Crystal, Space group, System, Theory, Remark, Result
Co3 Ni1 Si4, R3, "neutral Ni vacancy defect (v_{Ni}), 32 atoms per supercell", optB88-vdW, -, mean density of states in a window of roughly ±0.4 eV centred on EF 0.344 states/eV per atom
As2 Bi3 Ga1 In4 (100) surface, I-4m2, film 4.6 angstroms in thickness, GGA-PBE, doubtful: the gap is so narrow that the bands may be crossed or inverted, calculated band gap 0.10 eV